Simulation summary

Compound	Symmetry	Case	Theory	Remark	Activation energy of diffusion at a fixed vacancy concentration [eV]
zirconium disilicide (ZrSi2)	Cmcm, No. 63	vacancy-mediated Pt diffusion, Zr-site substitution with a V_Zr partner, c < a < b setting	RPBE on r2SCAN geometries	the same calculation in r2SCAN missed its lab check	3.20
iridium monosilicide (IrSi)	Pnma, No. 62	vacancy-mediated K diffusion, at a Si lattice site with a paired Si vacancy, cell axes ordered b < a < c	RPBE on r2SCAN geometries	the same calculation in r2SCAN missed its lab check; the whole cell distorts, so it may depend on the cell's size; may not be converged with the cell's size; an upper bound	0.15
Al3Ru2	I4/mmm, No. 139	vacancy-mediated Ca diffusion, substitutional on the Al site, paired with V_Al	DFT-r2SCAN	this method missed its lab check; an upper bound	1.10
RhSi	Pnma	Y migration by the vacancy mechanism, on Rh's site, paired with a vacancy of Rh, axes b < a < c	DFT-r2SCAN	this method missed its lab check; may not be converged with the cell's size; an upper bound	0.77